First-principles data

Compound	Space group	Case	Functional	E_strain [meV per atom]	Mean in-plane stress σ∥ (positive = tensile) [GPa]
Hf₂PbBaO₆	P4/mmm, tetragonal	-4.5% biaxial strain in (001), no Poisson relaxation	MACE-MPA-0 (machine-learned potential)	88.58	-24.31